hawleyite (CdS), under biaxial strain of -2% in the (001) plane | HSE06 | calculated band gap Eg: 2.2 eV; vs observed: unstrained CdS (sphalerite, F-43m): band gap = 2.4 eV
Ba2F2ClI (space group P4mm), under uniaxial strain of +1% in the [110] direction, other dimensions fixed | HSE06@PBE | calculated band gap Eg: 5.5 eV